Calculated properties

Ca2Cu3O5 (Cmmm), Ag substituting for Ca, 1 in 8 / PBEsol / density of states within about 0.4 eV of the Fermi level: 0.298 states/eV per atom
Zr₈Ga₃Co (P422, no. 89) / r2SCAN / density of states within about 0.4 eV of the Fermi level: 1.163 states/eV per atom / shear modulus (Hill average): 22.08 GPa / Young's modulus (Hill average): 62.23 GPa / energy of mixing from Zr2Co and Zr2Ga in the I4/mcm structure: 45.82 meV/atom / Poisson's ratio (Hill average): 0.409 / longitudinal speed of sound in a polycrystal: 4.542 km/s
Hf₃NbO (R3̄m, no. 166) / PBEsol / density of states within about 0.4 eV of the Fermi level: 0.701 states/eV per atom
ZrFe₃B₂ (P6/mmm, no. 191), Cu atom occupying a Fe lattice site, 1 in 18 / HSEsol / density of states within about 0.4 eV of the Fermi level: 0.329 states/eV per atom / spin polarisation near the Fermi level: 31.13 % / net spin moment of the cell: 28.61 μB / largest spin moment on one atom: 2.534 μB
Y₃Zr₂N₄ (P3̄m1, no. 164), neutral Y vacancy (6-fold site), 36-atom cell / r2SCAN / density of states within about 0.4 eV of the Fermi level: 0.442 states/eV per atom
LaRh₆Se₈ (R3̄, no. 148), N atom occupying a Se lattice site (3-fold site), 1 in 16 / r²SCAN+SOC / density of states within about 0.4 eV of the Fermi level: 0.435 states/eV per atom
Co₃Ag₄Cu₅ (P3m1, no. 156), Cd atom occupying a Cu lattice site (site 2 of 5), 20% Cd / PBEsol / density of states within about 0.4 eV of the Fermi level: 0.597 states/eV per atom / spin polarisation near the Fermi level: -49.38 % / largest spin moment on one atom: 1.726 μB
Ru₆GeSi₅ (Pmmm, no. 47) / TASK / density of states within about 0.4 eV of the Fermi level: 0.141 states/eV per atom
Nb₄NiP (P4/mcc, no. 124), neutral interstitial O, 24-atom cell / r²SCAN+rVV10 / density of states within about 0.4 eV of the Fermi level: 0.713 states/eV per atom
Y₂RuAgC (P4/mmm, no. 123), La atom occupying an Y lattice site, 1 in 12 / PBEsol / density of states within about 0.4 eV of the Fermi level: 0.461 states/eV per atom
V₆FeIr (Pm3̄, no. 200), neutral Fe-on-vanadium antisite defect, 32-atom cell / r2SCAN (remark: doubtful) / density of states within about 0.4 eV of the Fermi level: 0.774 states/eV per atom / spin polarisation near the Fermi level: 7.45 % / largest spin moment on one atom: 2.288 μB
LaCu₂GaGe (I4mm, no. 107) / SG4 / density of states within about 0.4 eV of the Fermi level: 0.385 states/eV per atom
WRh₃ (P6₃/mmc, no. 194), Pd atom occupying a Rh lattice site, 1 in 18 / HSE06 (remark: doubtful: the average over energy may be far from the value at the Fermi level itself, and can even change the other way) / density of states within about 0.4 eV of the Fermi level: 0.535 states/eV per atom
HfWZn₄ (F4̄3m, no. 216), neutral W-on-Hf antisite defect, 24-atom cell / AM05 / density of states within about 0.4 eV of the Fermi level: 0.452 states/eV per atom
Sn₄GeSi₉ (Cm, no. 8) / r²SCAN+rVV10 / density of states within about 0.4 eV of the Fermi level: 0.155 states/eV per atom
Nb2Mn3Pd (P63/mmc), Pt substituting for Pd, 1 in 6 / HSE06 / density of states within about 0.4 eV of the Fermi level: 0.650 states/eV per atom